DFT results

Compound	Space group	Theory	Remark	Energy of mixing ΔE_mix (reference states: CaGe2P2 and CaGe2As2, both in space group R-3m) [meV/atom]
ordered CaGe2As0.5P1.5	Pm, #6	SCAN+rVV10	doubtful: it includes the strain energy of another functional's geometry	3.162
ordered CaGe2As1.5P0.5	Pm, #6	SCAN+rVV10	doubtful: it includes the strain energy of another functional's geometry	3.001